Calculated properties

In₄AuSb₅ (I4̄) | PET-MAD-S 1.6 (machine-learned potential) | lowest ω_opt(Γ) (< 0 if imaginary) 43.49 cm^-1
SrSeO₄ (I4₁/a), -2.25% biaxial strain parallel to (001) | PBEsol | lowest ω_opt(Γ) (< 0 if imaginary) 97.91 cm^-1 | average electronic part of the relative permittivity 3.236 | orientationally averaged refractive index in the long-wavelength limit 1.799 | signed birefringence (nε − nω) -0.013
Sr₂AgAuO₄ (C2/m) | MACE-MPA-0+D3(BJ) (machine-learned potential) | arithmetic mean of the Voigt and Reuss shear moduli 32.42 GPa | Young's modulus (Voigt–Reuss–Hill average) 85.92 GPa | highest phonon frequency at q = 0 for the cell used in the calculation 485.8 cm^-1 | Voigt-Reuss-Hill Poisson ratio ν_VRH 0.325 | polycrystalline longitudinal sound velocity 4.167 km s⁻¹ | isotropic aggregate VS 2.120 km s⁻¹
ScFeO₃ (Amm2) | PBEsol+SOC (remark: not the ground state) | computed energy band gap 0.00 eV